Simulation summary

| crystal | space group | functional | result | experiment |
|---|---|---|---|---|
| Ca2N | R-3m | DFT-r2SCAN | theoretical density 2.17 g/cm³; E_hull (compound itself excluded from the hull) -80 meV per atom; crystal binding energy relative to isolated atoms 3.88 eV/atom; electronic DOS g(EF) 0.26 per eV per atom | - |
| MnNiAs | P63mc | DFT-r2SCAN | theoretical density 7.23 g/cm³; E_hull (compound itself excluded from the hull) 30 meV per atom; electronic DOS g(EF) 0.24 per eV per atom | - |
| AcTe2S | Cmcm | rev-vdW-DF2 | theoretical density 7.09 g/cm³; E_hull (compound itself excluded from the hull) -36 meV per atom; electronic DOS g(EF) 0.17 per eV per atom | - |
| KBaFe2O3N | P-1 | DFT-r2SCAN | theoretical density 4.51 g/cm³; crystal binding energy relative to isolated atoms 4.80 eV/atom | - |
| Mn3O5 | Cmcm | r2SCAN+U | theoretical density 4.58 g/cm³; electronic DOS g(EF) 0.241 per eV per atom | - |
| Pb2FeO3Cl | P2/m | PBE+U | theoretical density 6.91 g/cm³ | - |
| PbCdF4 | P4/mmm | DFT-r2SCAN | theoretical density 7.30 g/cm³; E_hull (compound itself excluded from the hull) 21 meV per atom; crystal binding energy relative to isolated atoms 3.74 eV/atom | - |
| RbNa2ScF6 | R3c | DFT (LDA) | theoretical density 3.49 g/cm³ | - |
| Cu3NbSe3S | R3m | DFT-r2SCAN | theoretical density 5.18 g/cm³; E_hull (compound itself excluded from the hull) -1 meV per atom; crystal binding energy relative to isolated atoms 4.22 eV/atom | - |
| Rb2NaGaF6 | Fm-3m | DFT-r2SCAN | theoretical density 4.27 g/cm³; E_hull (compound itself excluded from the hull) -64 meV per atom; crystal binding energy relative to isolated atoms 4.16 eV/atom | - |
| Zr4Mn5Ni3 | Amm2 | DFT-r2SCAN | theoretical density 7.32 g/cm³; E_hull (compound itself excluded from the hull) 42 meV per atom; crystal binding energy relative to isolated atoms 4.65 eV/atom; electronic DOS g(EF) 0.76 per eV per atom | - |
| Cs2SO4 | P63mc | r2SCAN+rVV10 | theoretical density 4.28 g/cm³; E_hull (compound itself excluded from the hull) 36 meV per atom; crystal binding energy relative to isolated atoms 4.36 eV/atom | Cs2SO4 (orthorhombic, Pnma): density = 4.243 g/cm³ (single crystal, 293 K) |
| CsNbTe3 | P63mc | DFT-r2SCAN | theoretical density 5.38 g/cm³; crystal binding energy relative to isolated atoms 3.56 eV/atom; electronic DOS g(EF) 0.22 per eV per atom | - |
| MnBr2 | P-31m | r2SCAN+rVV10 | theoretical density 4.69 g/cm³; E_hull (compound itself excluded from the hull) 44 meV per atom; crystal binding energy relative to isolated atoms 3.32 eV/atom | MnBr2 (P-3m1): cohesive energy = 3.09 eV per atom (heats of formation); MnBr2 (hexagonal, P-3m1): density = 4.39 g/cm³ |
| Mg4VO5 | I4/m | r2SCAN+U | theoretical density 3.99 g/cm³; E_hull (compound itself excluded from the hull) 12 meV per atom | - |
| ThFeSi | P4/nmm | DFT-r2SCAN | theoretical density 9.12 g/cm³; E_hull (compound itself excluded from the hull) 3 meV per atom; crystal binding energy relative to isolated atoms 5.60 eV/atom; electronic DOS g(EF) 0.58 per eV per atom | - |
| MnCrSe2Br | Pnma | r2SCAN+rVV10 | theoretical density 5.14 g/cm³; E_hull (compound itself excluded from the hull) 79 meV per atom; crystal binding energy relative to isolated atoms 3.73 eV/atom | - |
| CsBiTe2 | R-3m | r2SCAN+rVV10 | theoretical density 6.14 g/cm³; E_hull (compound itself excluded from the hull) -25 meV per atom; crystal binding energy relative to isolated atoms 2.83 eV/atom | - |
| NaLiCrO3 | Cc | r2SCAN+U | theoretical density 3.17 g/cm³ | - |
| L21 Ni2NbAl | - | DFT-PBE | theoretical density 7.32 g/cm³; E_hull (compound itself excluded from the hull) 3 meV per atom; crystal binding energy relative to isolated atoms 5.43 eV/atom; electronic DOS g(EF) 0.60 per eV per atom | - |
| Ba5Pb3 | I4/mcm | DFT-r2SCAN | theoretical density 5.99 g/cm³; E_hull (compound itself excluded from the hull) 20 meV per atom; crystal binding energy relative to isolated atoms 3.07 eV/atom; electronic DOS g(EF) 0.21 per eV per atom | - |
| K2ZrS3 | Cmc21 | DFT-PBE | theoretical density 2.47 g/cm³; E_hull (compound itself excluded from the hull) -120 meV per atom; crystal binding energy relative to isolated atoms 4.36 eV/atom | - |
| TaO(BO3) | Pmn21 | DFT-r2SCAN | theoretical density 6.92 g/cm³; E_hull (compound itself excluded from the hull) 225 meV per atom; crystal binding energy relative to isolated atoms 6.96 eV/atom | TaO(BO3) (behierite, I41/amd): density = 7.86 g/cm³ |
| CrO2F2 | Fdd2 | r2SCAN+rVV10 | theoretical density 2.58 g/cm³; E_hull (compound itself excluded from the hull) 136 meV per atom; crystal binding energy relative to isolated atoms 4.24 eV/atom | - |
| NaYFe2O6 | Pmn21 | r2SCAN+U | theoretical density 5.05 g/cm³; E_hull (compound itself excluded from the hull) 57 meV per atom; electronic DOS g(EF) 0.02 per eV per atom | - |
| cubic K2PtBr6 | Fm-3m | r2SCAN+rVV10 | theoretical density 4.68 g/cm³; E_hull (compound itself excluded from the hull) -88 meV per atom; crystal binding energy relative to isolated atoms 3.02 eV/atom | density = 4.66 g/cm³ (297 K) |
| V2O5 | C2/m | DFT-r2SCAN | theoretical density 3.38 g/cm³; E_hull (compound itself excluded from the hull) 10 meV per atom; crystal binding energy relative to isolated atoms 5.83 eV/atom | V2O5 (Pmmn): density = 3.4 g/cm³ (given as relative density), cohesive energy = 5.68 eV per atom (atomization enthalpy at 298 K, from measured heats, thermochemical cycle) |
| Sc3Ni2Si3 | Cmcm | DFT-r2SCAN | theoretical density 4.47 g/cm³; E_hull (compound itself excluded from the hull) -3 meV per atom; crystal binding energy relative to isolated atoms 5.33 eV/atom; electronic DOS g(EF) 0.31 per eV per atom | - |
| TiAs | P63/mmc | DFT-r2SCAN | theoretical density 5.90 g/cm³; E_hull (compound itself excluded from the hull) -156 meV per atom; crystal binding energy relative to isolated atoms 4.84 eV/atom; electronic DOS g(EF) 0.47 per eV per atom | - |
| Te2S7 | C2 | r2SCAN+rVV10 | theoretical density 3.30 g/cm³; E_hull (compound itself excluded from the hull) 38 meV per atom; crystal binding energy relative to isolated atoms 2.91 eV/atom | - |
| K2NiVCl6 | I4/m | r2SCAN+rVV10 | theoretical density 2.97 g/cm³; E_hull (compound itself excluded from the hull) 34 meV per atom; crystal binding energy relative to isolated atoms 3.73 eV/atom | - |
| Mn2Zr5N8 | I4/mmm | DFT-r2SCAN | theoretical density 6.17 g/cm³; crystal binding energy relative to isolated atoms 6.31 eV/atom; electronic DOS g(EF) 0.177 per eV per atom | - |